First-principles data

Task: estimate the hybrid DFT (HSE06) result for a Ge dangling bond (backed by three Si) with added OH near the interface of SiO2 on relaxed Si0.75Ge0.25(001) (0.6 Å into the Si0.75Ge0.25 from interface 2) (remark: one site in one model; the passivant doesn't stay bonded at the defect; the defect moves or rebonds away from this site; its rebonding leaves an atom further out short of a bond; its depth differs with its charge).
Answer: net spin moment (charge state -1) 1 μB and largest Hirshfeld spin of one atom, on Ge (charge state -1) 0.48 μB

Task: estimate the RPBE ΔSCF on r²SCAN+rVV10 geometries result for an N atom (bonded to 2 C and Si, and to Pd of the surface; one of 2 alike) of intact adsorbed SiMe2(NMe2)2 on pristine palladium (111) substrate (θ = 0.95 nm⁻²) (remark: not checked against measurements).
Answer: core-level N 1s binding-energy shift (relative to N bonded to 2 C and Si in gaseous SiMe2(NMe2)2, after adding the adsorbate-free surface's work function) 0.61 eV

Q: What does DFT (r2SCAN) give for the Si→C substitution at the coincident-site-lattice interface of C54 TiSi$_2$(001) and Ru(0001) (substituting for Si 1.0 Å from the interface plane, one solute atom per 0.79 nm², matched at 1:3 surface cells, rotated by 29.9°, Ru strained by 2% and 1.4%, with a the shortest axis and c the longest) (remark: not checked against measurements; an idealized interface, with no sites tried inside the Ru; the solute relaxes over 1 Å off that site)?
A: The segregation energy from its most stable form, off the lattice sites beside an empty Si site, in bulk TiSi2 (negative if bound) is -0.54 eV.

Q: What does r²SCAN-D4//ωB97X-D3(BJ) give for the gas-phase ligand exchange SiH2ClCH2CH3 + Zn(C2H5)2 → SiH2(CH2CH3)2 + Zn(C2H5)Cl (remark: not checked against measurements)?
A: The reaction enthalpy at 298 K is -67.2 kJ/mol.

Q: What does DD-PBE0 on HSE06 geometries give for the Li$_{Zn}$-Li$_{Zn}$ associate in GaInO$_4$Zn (space group P2/m, no. 10) (Ga and Zn ordered in rows, charge -1, spin 1/2, about Cs symmetry, nucleus: Ga with 5 O at 1.88 to 2.12 Å, 1.89 Å from the atom with the most spin)?
A: The quadrupole coupling eQVzz/h of ⁶⁹Ga is -6.61 MHz and the net spin on the atom (in its Voronoi cell) is -0.011 electrons.

Q: What does hybrid DFT (HSE06) give for the F-decorated N dangling bond at an Si–N–Si site close to the Si$_3$N$_4$-on-Si(001) interface (in the amorphous Si$_3$N$_4$, 1.4 Å away from interface 2) (remark: one site in one model; shallow levels aren't counted; a lower structure may be missing)?
A: The stable charge across the gap of Si is 0.00 e.

Q: What does LAK on r²SCAN geometries give for substitutionally Ce-doped Zn$_2$SnO$_4$ (P$_{4122}$) (25% of Sn sites, 3.1×10²¹ cm⁻³) (regularly spaced neutral dopants, constrained to the pristine r2SCAN cell, no SO coupling) (remark: not checked against measurements)?
A: The band velocity relative to the undoped band's (corrected for the array's band folding, conduction band, at the level that one electron per dopant would reach) is 1.06, the spectral weight kept by the unfolded band (conduction band, at the level that one electron per dopant would reach) is 82 %, the share of the band on Ce (conduction band, at the level that one electron per dopant would reach) is 2.3 % and the share of the band on the replaced atom before doping (conduction band, at the level that one electron per dopant would reach) is 5.7 %.

Task: estimate the HSE06 on r²SCAN+rVV10 geometries result for Ti-doped polar orthorhombic ZrO$_2$ (Pca2₁) with Ti on 12.5% of cation sites ((001) film, 0% biaxial strain, Zr$_{28}$Ti$_4$O$_{64}$ SQS cell, homogeneous polarization switching via the tetragonal phase).
Answer: calculated band gap (at the transition state) 4.73 eV

Task: estimate the transition-state theory on ωB97M-V//r²SCAN+rVV10 result for the reaction O-H* + (O)2AlMe* → (O)3Al* + CH4 (later ligand exchange; following O-H* + AlMe3 → O-AlMe2* + CH4 and then O-H* + O-AlMe2* → (O)2AlMe* + CH4; the grafted Al is bonded to two O and one OH of the surface) on hydroxylated α-Al$_2$O$_3$ substrate, (0001) face, bridging OH site density 15.3 nm⁻² (1.37 nm² slab cell) (remark: r2SCAN+rVV10 missed its lab check on barriers).
Answer: log10 of the rate constant of crossing the barrier in s⁻¹ (100 °C) -2.2, log10 of the rate constant of crossing the barrier in s⁻¹ (200 °C) 1.0, log10 of the rate constant of crossing the barrier in s⁻¹ (300 °C) 3.1 and log10 of the rate constant of crossing the barrier in s⁻¹ (400 °C) 4.6

Task: estimate the HSE06 ΔSCF result for an N atom (bonded to 3 Si at 1.73 to 1.85 Å; 2.6 Å from the defect's centre; 1.1 Å into the amorphous Si3N4 from the interface) at an O vacancy (charge 0; 0.4 Å into the amorphous SiO2 from the interface) in a stack of SiO2 on Si3N4 (remark: atoms' shifts narrowly missed their lab check; one small model of the interface).
Answer: core-level N 1s binding-energy shift (relative to the same atom without the defect) -0.03 eV

Task: estimate the ωB97X-D3(BJ) result for the protonolysis reaction B(CH$_3$)$_3$(g) + CH$_3$OH(g) → B(CH$_3$)$_2$(OCH$_3$)(g) + CH$_4$(g).
Answer: B-C distance (reacting bond in the first reactant) 1.58 Å, B-C Mayer bond order (reacting bond in the first reactant) 1.19, Hirshfeld charge on the B in the first reactant 0.20 e, H-O distance (reacting bond in the second reactant) 0.96 Å and H-O Mayer bond order (reacting bond in the second reactant) 0.98

Q: What does DFT (r2SCAN) give for AlSb (space group F-43m) doped with 2.7×10²⁰ cm⁻³ S occupying 1.56% of the Sb sublattice (periodic doping, neutral charge state, lattice vectors held at pristine r2SCAN+rVV10 values, SOC off) (remark: not checked against measurements; its carriers are neither clearly free nor bound)?
A: The shift of the valence band edge on doping (aligned at the host's cores) is -0.022 eV, the spectral weight kept by the valence band edge is 97 % and the share of the valence band edge on S is 0.2 %.